* Mn2Ta3W, (101) surface slab, around 12 Å thick, {310} surface in the parent cubic setting, substitutional Fe on the outermost Mn sites: HISS net moment 0.21 μB/atom
* CuMoO4 (Cmcm), (110) surface, 4.8 Å film: DFT-PBEsol ionization energy 7.24 eV
* tetragonal MgTi (P4/nmm, #129), (101) slab, 10.9-Å-thick slab: EAM (force field) surface energy 0.90 J/m2
* BaCu2Si (Pmmn), (100) surface, 12.5 Å film: vdW-DF3-opt2 (remark: doubtful) density of states within about 0.2 eV of the Fermi level 0.405 states/eV per atom